Computed values

Calculations on PbS6SnSr4 (C2/m, monoclinic) with r2SCAN yield an average distance from the Pb site to its 6 nearest neighbors of 3.022 Å.
Calculations on Pb5S2Se2Te (C2/m, monoclinic) with PBEsol yield an average distance from the Pb site to its 6 nearest neighbors of 3.048 Å.
Calculations on PbNb2O6 (lead metaniobate) (Pmma, orthorhombic) with r2SCAN (remark: doubtful: two programs disagree under PBEsol) yield an average distance from the Pb site to its 6 nearest neighbors of 2.761 Å.